{"formula": "Ga₅IrTa₃", "sg": "P6̄2m", "xc": "HSE06 hybrid DFT", "atomic volume [Å³/atom]": 15.8}
{"formula": "CuHfNbTa", "sg": "F4̄3m", "xc": "r2SCAN meta-GGA", "atomic volume [Å³/atom]": 17.2}
{"formula": "AlCo₂Ge₂", "sg": "P3̄m1", "case": "-1% biaxial strain in the (0001) plane", "xc": "HSE06 hybrid DFT", "atomic volume [Å³/atom]": 12.8}
{"formula": "PdRb₂Se₂", "sg": "Immm", "xc": "r2SCAN meta-GGA", "atomic volume [Å³/atom]": 29.6}
{"formula": "Mo2CoB2", "sg": "Immm", "xc": "PET-OMAD-S (machine-learned potential)", "atomic volume [Å³/atom]": 10.0}
{"formula": "Al₃Mo₃Nb₂TaTi₃", "sg": "Cmm2", "xc": "r2SCAN meta-GGA", "atomic volume [Å³/atom]": 16.4}
{"formula": "Ca₂NiRhZn", "sg": "Imm2", "case": "at 6 GPa", "xc": "HISS", "atomic volume [Å³/atom]": 18.3}
{"formula": "In2Pd3Zn", "sg": "P4/mmm", "xc": "DFT (PBEsol)", "atomic volume [Å³/atom]": 16.0}